First-principles data

Within PBE, Ge2STe (Pm) (biaxial ε_∥ = -1.6%, (001) plane) is found to have a unit cell dimension a of 4.281 Å, a cell parameter along the b axis of 3.942 Å, a cell parameter along the c axis of 5.975 Å, a theoretical density of 5.037 g/cm³, a mean NN distance of 2.564 Å and a shortest Ge–neighbor distance in the first coordination shell of 2.446 Å.
AlBN2 (Amm2) (at 1 gigapascals) was studied in vdW-DF-cx, where its average volume per atom equals 10.0 Å³ per atom.
Within PBEsol, SiSn (Pm-3m) (remark: doubtful) is found to have a density of states within about 0.2 eV of the Fermi energy of 0.530 states/eV per atom.
Sc2B3N5 (Fmm2) was studied in rev-vdW-DF2, where its average volume per atom equals 10.4 Å³ per atom.